First-principles data

Compound	System	Method	Remark	Result
amorphous InGaZnO_x (In/Ga/Zn molar ratio 3/1/2)	In atom (bonded to 6 O; 3.84 Å from the defect) at an O vacancy with one H 2.8 Å away (charge -1; as H on metal; the missing O was bonded to 2 In, 1 Ga and 1 Zn; the metals nearest to the vacant site are In at 1.5 Å, In at 2.1 Å, Zn at 2.2 Å, Ga at 2.2 Å and Ga at 3.4 Å)	HSE06 on r2SCAN geometries	such values missed their lab check, which had only other elements; a learned potential made the glass; metals trap two of the electrons, and in HSE06 such forms are almost never as stable as charge +1	¹¹⁵In NQCC (C_Q) 210 MHz
am-In₂O₃	In atom (bonded to 5 O; 3.55 Å from the defect) at an O vacancy holding one H (charge +1; as H on metal; the missing O was bonded to 4 In; nearest metals In at 2.1 Å, In at 2.1 Å, In at 2.4 Å, In at 2.5 Å and In at 3.5 Å)	HSE06 on r2SCAN geometries	such values missed their lab check, which had only other elements; a learned potential made the glass	¹¹⁵In NQCC (C_Q) 245 MHz
InGaZnO₄ (amorphous, low density, 5.53 g/cm³)	In atom (bonded to 6 O; 2.71 Å from the defect) at interstitial H (charge +1; as a hydroxyl; nearest metals In at 2.7 Å, In at 2.8 Å, In at 3.0 Å, Ga at 3.2 Å and Ga at 3.3 Å)	HSE06 on r2SCAN geometries	such values missed their lab check, which had only other elements; a learned potential made the glass; includes a lasting rearrangement of the glass; the sign means little, as η is near 1	¹¹⁵In NQCC (C_Q) -211 MHz
amorphous In-Ga-Zn oxide (In:Ga:Zn = 1:1:4)	In atom (bonded to 5 O; 3.93 Å from the defect) at an O vacancy with one H 4.2 Å away (charge -1; as H on metal; the missing O was bonded to 1 In and 3 Zn; the metals nearest to the vacant site are Ga at 1.5 Å, In at 1.8 Å, Zn at 2.5 Å, Zn at 2.6 Å and Zn at 3.3 Å)	HSE06 on r2SCAN geometries	such values missed their lab check, which had only other elements; a learned potential made the glass; metals trap two of the electrons, and in HSE06 such forms are almost never as stable as charge +1	¹¹⁵In NQCC (C_Q) -188 MHz
amorphous In-Ga-Zn oxide (In:Ga:Zn = 1:2:1)	In atom (bonded to 6 O at 2.11 to 2.38 Å) (the lower in coupling of 2 such), defect-free, quenched sample 7	r2SCAN meta-GGA	such values missed their lab check, which had only other elements; a learned potential made the glass	¹¹⁵In NQCC (C_Q) 140 MHz; electric-field-gradient (EFG) asymmetry η 0.87
amorphous In-Ga oxide (In:Ga = 2:1)	In atom (bonded to 6 O; 2.89 Å from the defect) at interstitial H (charge -1; as a hydroxyl; nearest metals In at 2.4 Å, In at 2.5 Å, In at 2.5 Å, In at 2.9 Å and Ga at 3.2 Å)	r2SCAN meta-GGA	such values missed their lab check, which had only other elements; a learned potential made the glass; it may ionize in a larger cell; metals trap two of the electrons, and in HSE06 such forms are almost never as stable as charge +1; includes a lasting rearrangement of the glass	¹¹⁵In NQCC (C_Q) -309 MHz; electric-field-gradient (EFG) asymmetry η 0.37
a-InZnO (In:Zn = 2:1)	In atom (bonded to 5 O at 2.08 to 2.19 Å), defect-free, quenched sample 8	r2SCAN meta-GGA	such values missed their lab check, which had only other elements; a learned potential made the glass	¹¹⁵In NQCC (C_Q) -161 MHz; electric-field-gradient (EFG) asymmetry η 0.35
amorphous In-Zn oxide (In:Zn = 5:1)	In atom (bonded to 5 O; 3.15 Å from the defect) at an O vacancy with one H 3.7 Å away (charge -1; as H on metal; the missing O was bonded to 3 In; the metals nearest to the vacant site are In at 1.9 Å, In at 2.0 Å, In at 2.4 Å, In at 2.7 Å and Zn at 4.0 Å)	r2SCAN meta-GGA	such values missed their lab check, which had only other elements; a learned potential made the glass; the structure isn't a minimum in HSE06; it may ionize in a larger cell; metals trap two of the electrons, and in HSE06 such forms are almost never as stable as charge +1	¹¹⁵In NQCC (C_Q) 316 MHz; electric-field-gradient (EFG) asymmetry η 0.82
amorphous In-Ga-Zn oxide (In:Ga:Zn = 1:4:1)	In atom (bonded to 5 O; to 6 O without the defect; 3.58 Å from the defect) at interstitial H (charge +1; as a hydroxyl; nearest metals Ga at 2.4 Å, Ga at 2.4 Å, Ga at 2.7 Å, In at 3.1 Å and Ga at 3.1 Å)	HSE06 on r2SCAN geometries	such values missed their lab check, which had only other elements; a learned potential made the glass	¹¹⁵In NQCC (C_Q) 193 MHz
amorphous In-Ga-Zn oxide (In:Ga:Zn = 2:1:1)	In atom (bonded to 7 O; 2.88 Å from the defect) at interstitial H (charge +1; as a hydroxyl; nearest metals Zn at 2.5 Å, In at 2.5 Å, Ga at 2.7 Å, In at 2.7 Å and In at 2.9 Å)	HSE06 on r2SCAN geometries	such values missed their lab check, which had only other elements; a learned potential made the glass; includes a lasting rearrangement of the glass	¹¹⁵In NQCC (C_Q) -176 MHz
a-InGaO (In:Ga = 1:1)	In atom (bonded to 5 O; 3.75 Å from the defect) at an O vacancy holding two H (charge +2; as one H on metal and a hydroxyl; the missing O was bonded to 2 In and 1 Ga; nearest metals Ga at 1.8 Å, In at 2.3 Å, In at 2.9 Å, In at 3.7 Å and Ga at 3.7 Å)	r2SCAN meta-GGA	such values missed their lab check, which had only other elements; a learned potential made the glass	¹¹⁵In NQCC (C_Q) 140 MHz; electric-field-gradient (EFG) asymmetry η 0.80
amorphous In-Zn oxide (In:Zn = 1:2)	In atom (bonded to 6 O at 2.12 to 2.53 Å), defect-free, quenched sample 3	r2SCAN meta-GGA	such values missed their lab check, which had only other elements; a learned potential made the glass	¹¹⁵In NQCC (C_Q) 159 MHz; electric-field-gradient (EFG) asymmetry η 0.23